* trigonal Ga2Rh3Ni [P-3m1], (11-20) facet, Ga2Rh3Ni termination above Ga2Rh3Ni: DFT-r2SCAN vertical relaxation of surface rhodium (negative towards the centre of the slab) -0.09 angstrom, vertical relaxation of surface gallium (negative towards the centre of the slab) 0.08 angstrom, vertical relaxation of surface nickel (negative towards the centre of the slab) -0.01 angstrom
* orthorhombic InPd2 [Pnma], (100) facet, Pd termination above Pd and In: DFT-r2SCAN vertical relaxation of surface palladium (negative towards the centre of the slab) -0.23 angstrom
* orthorhombic Ga3Co5 [Cmmm], (110) facet, half a plane of CoGa termination above CoGa and 2 Co: DFT-r2SCAN vertical relaxation of surface cobalt (negative towards the centre of the slab) -0.28 angstrom, vertical relaxation of surface gallium (negative towards the centre of the slab) -0.04 angstrom
* MgTa2S4 [Imm2], (010) surface, ending in half a plane of Mg over 2 S: DFT-r2SCAN vertical relaxation of surface magnesium (negative towards the centre of the slab) -0.17 angstrom